Calculations on a vacant Zr site (Va_Zr) in zircon (ZrSiO4) (net spin 0 μB at charge -2 and 1 μB at charge -3) with HISS (remark: a lower electronic state was found; one charge is never the lowest (negative U); such values missed their lab check) yield a lattice relaxation energy in charge state -2, starting from the relaxed structure of charge state -3 of 3.61 eV and a lattice relaxation energy in charge state -3, starting from the relaxed structure of charge state -2 of 5.10 eV.

With r2SCAN on r2SCAN+rVV10 geometries, we obtain for a surface Si atom (bonded to 3 N; 0.1 Å below the adsorbate-free surface's top heavy atom; one of 2 alike) beside reacted SiH4 (split into SiH3 (on N) and H (on Si)) on bare β-Si3N4(10-10) (coverage 0.76 per nm²) (remark: other products may be lower) a Bader charge on Si in the ground state of 2.97 e, an atoms-in-molecules (AIM) charge on Si with the core vacancy present and its charge counted of 2.84 e and a range (max − min) of Si 2p3/2 shifts over like atoms in the initial-state approximation of 0.30 eV.

With rev-vdW-DF2, we obtain for an ordered monolayer of the silanetriol C6H8O3Si (O-H* + R-Si(OH)3 → O-Si(OH)2R* + H2O, R = phenyl) on hydroxylated m-ZrO2(-111), 4.5 bridging OH groups per nm² (4.51 molecules per nm², 2 per cell) (remark: not checked against measurements; the silanes aren't cross-linked; includes a rearrangement of the surface) an energy change per molecule on reaction of the gas with the uncoated surface (negative if energy is released) of -1.33 eV and a ΔE_rxn per unit area (vs uncoated surface + gas, negative if exothermic) of -6.0 eV/nm².

Calculations on gaseous CF3CH2 (name: 2,2,2-trifluoroethyl radical) with G0W0@ωB97X-D3(BJ)//ωB97X-D3(BJ) (remark: not checked against measurements) yield an ionisation energy of occupied level 1, counted from the highest, degenerate levels grouped of 10.8 eV, an ionisation energy of occupied level 2, counted from the highest, degenerate levels grouped of 14.4 eV, an ionisation energy of occupied level 3, counted from the highest, degenerate levels grouped of 14.8 eV, an ionisation energy of occupied level 4, counted from the highest, degenerate levels grouped of 15.3 eV, an ionisation energy of occupied level 5, counted from the highest, degenerate levels grouped of 15.5 eV and an ionisation energy of occupied level 6, counted from the highest, degenerate levels grouped of 15.8 eV.

With r2SCAN+rVV10 + transition-state theory with a kT/h prefactor, we obtain for a regular O site near the amorphous Al2O3/SnO(001) interface (6.0 Å into the amorphous Al2O3 from interface 1, total charge +1, reaction: O-H → H on another O, sought towards the channel's middle) (remark: one path at one site in one model; not checked against measurements) a log10(k_forward [s⁻¹]), ZPE included, at 125 °C of 7.1 and a log10(k_forward [s⁻¹]), ZPE included, at 400 °C of 9.7.

Calculations on the band of the O-H stretch of weakly hydrogen-bonded OH bonded to Si (the higher in wavenumber of 2 such; 2 modes per cell) at the reacting site before the step Sn-O-H* + HfCl4 → Sn-O-HfCl3* + HCl (earlier: SnCl4 binds at O-H and loses Cl as HCl, then H2O replaces the grafted group's Cl with OH, releasing HCl (three times)) on α-cristobalite SiO2(101) with 4.9 single silanols per nm² (1.6 nm² cell) with r2SCAN+rVV10 (remark: such values missed their lab check in r2SCAN+rVV10) yield a harmonic band position averaged over modes with intensities as weights of 3764 cm^-1 and a harmonic band position after H → D exchange of 2741 cm^-1.

With HSE06-D3(BJ)//r2SCAN+rVV10, we obtain for the etch reaction SnF4(s) + 2 H2(g) → SnH2F2(g) + 2 HF(g) of bulk SnF4 [I4/mmm] (remark: only r2SCAN+rVV10 has a lab check's verdict) a net reaction energy per atom removed of 1.91 eV.

Calculations on the reaction RuCp2* → Ru(cyclo[CCHCHCHCH])(Cp)* + H* on Ru(10-15) precovered with 1.8 (Cp) per nm² (1.69 nm² cell) with rev-vdW-DF2 yield a length of the breaking C-H bond in the transition state of 1.49 Å, a ν_imag of the transition state (magnitude, slab frozen) of 798 cm^-1, a total net Bader charge of the adsorbed species in the TS geometry of -0.83 e and a ΔE_ZPE‡ for the forward reaction of -0.14 eV.

With ωB97M-V//ωB97X-D3(BJ), we obtain for the reactant complex of the gas-phase abstraction TiI4 + GeH3 → TiI3 + GeH3I (doublet) (remark: not checked against measurements) a ΔH_298 with respect to the isolated reactants of -6.4 kJ mol⁻¹.

With HSE, we obtain for a C vacancy with 2 N in place of 2 Si beside it near the interface of SiO2 on the polar faces of 4H-SiC (3.8 Å into the 4H-SiC from interface 1, the Si face, (0001), of 4H-SiC against SiO2) (remark: one site in one model) a net magnetic moment (spin only) in charge state 0 of 0.00 μ_B.

With r2SCAN with a full core hole, we obtain for an O atom (neighbours Ga at 1.99 Å (which has 5 O), In at 2.06 Å (4 O), In at 2.07 Å (5 O); 3.16 Å from the defect) at an O vacancy (charge 0; the missing O was bonded to 2 In, 1 Ga and 1 Zn; nearest metals Zn at 1.8 Å, In at 1.9 Å, In at 2.7 Å, Ga at 3.3 Å and Ga at 3.5 Å) in InGaZnO4 (amorphous, quench rate = 270 K/ps) (1 eV broadening, energy scale calibrated to ZnO's measured peak) (remark: such values missed their lab check; a learned potential made the glass; includes a lasting rearrangement of the glass) an E_onset (O K-edge, σ = 0.25 Mb) of 531.32 eV, a spectral centroid Ec of the oxygen K-edge absorption in the range 528 to 548 eV of 538.51 eV, an O K-edge NEXAFS peak position (1st of 3) of 532.7 eV, a hν at the 2nd of 3 O K-edge absorption maxima of 535.3 eV and an O K-edge XAS peak energy E_peak (3rd of 3) of 539.8 eV.

Calculations on an O atom (bonded to 1 In and 3 Zn; 2.58 Å from the defect) at an O vacancy holding one H (charge -1; as H on metal; the missing O was bonded to 2 In and 1 Zn; nearest metals In at 1.7 Å, Zn at 1.8 Å, In at 2.6 Å, Zn at 2.8 Å and In at 3.0 Å) in In-Zn-O in the amorphous phase (In:Zn at. ratio 1:5) with HSE06 on r2SCAN geometries (remark: such values missed their lab check; a learned potential made the glass; it may ionize in a larger cell; metals trap two of the electrons, and in HSE06 such forms are almost never as stable as charge +1; the sign means little, as η is near 1) yield an oxygen-17 quadrupolar coupling C_Q of -3.29 MHz.